We ran HSE06-D3(BJ)//r2SCAN+rVV10 with a ωB97M-V cluster correction on the etch step (*O)SiF3 + HF(g) + HF(g) → *OH + HF(g) + SiF4(g) (HF breaking the last Si-O back bond, with a second HF as the proton's relay; once the site has reacted with 2 HF) on (101) surface of α-cristobalite SiO2 with 4.9 fluorine atoms per square nanometer (periodic slab with a lateral area of 1.63 nm²) (remark: not checked against measurements; a lower adsorbed state, with the proton already passed, may exist) and found that its co-adsorption energy of both molecules before reaction (negative if bound) is -0.85 eV.